Computed values

Calculations on the (010) facet of MgLa2ZrO6 in #14 (8.6 Å thick film) with HISS+SOC yield an ionization potential (IP) of 7.00 eV.

Calculations on the (010) facet of SnZnO2 in #6 (8.5 Å thick film) with HSE06 hybrid DFT yield an ionization potential (IP) of 4.87 eV.

With HISS+SOC, we obtain for the (001) facet of TlCO2H in #52 (8.7 Å thick film) an ionization potential (IP) of 7.45 eV.

With DFT (PBEsol), we obtain for the (110) facet of ordered Cs0.2Rb0.8Br in #139 (6.9 Å thick film) an ionization potential (IP) of 5.71 eV.